formula	symmetry	system	functional	remark	work function φ [eV]
InGeTe3	-	P(Te) in a sheet, P doping level: 16.7%	r2SCAN meta-GGA	doubtful	5.5
orthorhombic Ag2In (010) surface	Pnma, #62	film thickness 8.4 Å	MS1	-	4.2
Nb2Co7	-	(001)-oriented film, t ≈ 12 Å, outermost Co atoms replaced with Cu	HSE06 hybrid DFT	doubtful	4.7
Au4Cu5Zn	-	(100)-oriented film, with a thickness of about 13 Å, orientation given in the ordered crystal's own axes	r2SCAN-L	-	4.6
orthorhombic Mo3GeSi5 (010) surface	Imm2, #44	film thickness 14.4 Å	HSE06 hybrid DFT	-	4.7
B11 TiAu (100) surface	P4/nmm, #129	film thickness 5.0 Å	MS-B86bl	-	3.7
hexagonal Y6GaSn2 (10-10) surface	P-62m, #189	film thickness 7.1 Å	HSE06 hybrid DFT	-	3.1
Ru2Co2NiSi10	-	(110)-oriented film, ≈9-Å-thick layer with the outermost Co substituted by Ir, indices in the ordered crystal's lattice basis	vdW-DF	-	4.8